| compound | symmetry | system | theory | remark | result |
|---|---|---|---|---|---|
| Nb<sub>4</sub>TiN<sub>5</sub> | #139 | under biaxial strain of +1% in the (100) plane | SevenNet-l3i5 (machine-learned potential) | - | energy relative to the unstrained cell 2.048 meV/atom; mean in-plane stress, positive in tension 3.080 GPa |
| rock-salt LaP | #225 | +3% equibiaxial strain in (001), other strain components zero | PET-OMAD-S (machine-learned potential) | - | energy relative to the unstrained cell 23.91 meV/atom; mean in-plane stress, positive in tension 4.570 GPa |
| ordered Sn<sub>0.5</sub>Ge<sub>0.5</sub> | #12 | under biaxial strain of +4.5% in the (010) plane | PET-OMat-S (machine-learned potential) | - | energy relative to the unstrained cell 17.59 meV/atom; mean in-plane stress, positive in tension 0.691 GPa |
| Mg<sub>10</sub>GeBi | #5 | +2.4% equibiaxial strain in (001), other strain components zero | DFT (LDA) | doubtful | energy relative to the unstrained cell 7.768 meV/atom |
| fluorite-type CoSi2 | Fm-3m | +0.8% biaxial strain in the (001) plane | GFN1-xTB (tight binding) | - | energy relative to the unstrained cell 0.884 meV/atom; mean in-plane stress, positive in tension 1.255 GPa |
| SiO2 | C2221 | -4.5% biaxial strain in the (100) plane | DFT-PBEsol | - | energy relative to the unstrained cell 18.35 meV/atom; mean in-plane stress, positive in tension -4.141 GPa |
| ordered Si<sub>0.125</sub>Ge<sub>0.875</sub> | #25 | +0.75% [100]/[010] shear strain | GFN1-xTB (tight binding) | - | energy relative to the unstrained cell 0.115 meV/atom; shear stress 0.208 GPa |
| Rh6PbGe | P-6m2 | +2.4% biaxial strain in the (0001) plane, other dimensions held | SevenNet-0 (machine-learned potential) | - | energy relative to the unstrained cell 20.37 meV/atom; mean in-plane stress, positive in tension 8.301 GPa |
| WSiC<sub>2</sub> | #156 | under biaxial strain of -2.4% in the (0001) plane | SevenNet-l3i5 (machine-learned potential) | - | energy relative to the unstrained cell 19.20 meV/atom; mean in-plane stress, positive in tension -10.40 GPa |
| Ba<sub>2</sub>SnTiO<sub>6</sub> | #38 | uniaxial [001] strain of +0.5% | PET-OMAD-S (machine-learned potential) | - | energy relative to the unstrained cell 0.204 meV/atom; uniaxial stress, positive in tension 0.949 GPa |
| LaAgSTe | #14 | under biaxial strain of -0.8% in the (010) plane | MACE-MPA-0 (machine-learned potential) | - | energy relative to the unstrained cell 0.890 meV/atom; mean in-plane stress, positive in tension -0.702 GPa |
| ordered In<sub>0.75</sub>Ga<sub>0.25</sub>N | #6 | under biaxial strain of -1% in the (001) plane | DFT-PBEsol | - | energy relative to the unstrained cell 2.325 meV/atom; mean in-plane stress, positive in tension -2.476 GPa |
| Sn<sub>3</sub>SiGe<sub>2</sub> | #44 | under biaxial strain of -2% in the (001) plane | GFN1-xTB (tight binding) | - | energy relative to the unstrained cell 4.852 meV/atom; mean in-plane stress, positive in tension -1.430 GPa |
| ordered Mg<sub>0.5</sub>Zn<sub>0.5</sub>O | #31 | uniaxial [010] strain of +2% | DFT-PBE | - | energy relative to the unstrained cell 1.067 meV/atom; uniaxial stress, positive in tension 1.480 GPa |
| ordered InP<sub>0.5</sub>As<sub>0.25</sub>Sb<sub>0.25</sub> | #160 | under biaxial strain of -0.8% in the (0001) plane | PBE+D3 | - | energy relative to the unstrained cell 1.259 meV/atom; mean in-plane stress, positive in tension -0.875 GPa |
| GaS | - | isolated sheet, +2.4% in-plane biaxial strain | PET-OMat-S (machine-learned potential) | - | energy relative to the unstrained cell 9.469 meV/atom; mean in-plane stress, positive in tension 2.081 N/m |